First-principles data

| crystal | system | functional | remark | result |
|---|---|---|---|---|
| C adatom on Ru(0001) already carrying 9.8 O atoms/nm² | simulation cell of 1.02 nm² in the surface plane | r²SCAN+rVV10//rev-vdW-DF2 | the same calculation in rev-vdW-DF2 missed its lab check on clean surfaces | ΔE_form (ref. CH₄(g) and H₂(g)) 2.54 eV; coverage-induced change in adsorption energy from the clean surface (positive if weaker) 1.41 eV |
| hydroxylated monoclinic-phase ZrO₂ (-111), bridging OH site density 4.5 per nm² | reaction O-Zr(C5H5)(NMe2)2* + H2O → O-Zr(C5H5)(NMe2)(OH)* + HNMe2 (co-reactant's ligand exchange; following O-H* + ZrCp(NMe2)3 → O-Zr(C5H5)(NMe2)2* + HNMe2; the grafted Zr is bonded to two O of the surface), 1.33 nm² slab cell | r²SCAN+rVV10 | - | difference in zero-point energy between the transition state and the adsorbed state -0.06 eV; ΔE_ZPE of the TS with respect to the separated reactants 0.05 eV; ZPE shift of the initial-state adsorption energy (before reaction) 0.11 eV; zero-point vibrational contribution to the energy of reaction, from isolated reactants to isolated products 0.05 eV |
| NH₂⁻ + Re DEA channel of gaseous Re(NH₂) | - | ωB97M-V//ωB97X-D3(BJ) | not checked against measurements | Eth (thermochemical, 0 K) 1.97 eV |
| gas-phase dissociation AlCl2(NHMe) → AlCl(NHMe) + Cl | - | B2GP-PLYP-D3(BJ)//ωB97X-D3(BJ) | not checked against measurements | bond dissociation energy at 0 K 5.04 eV |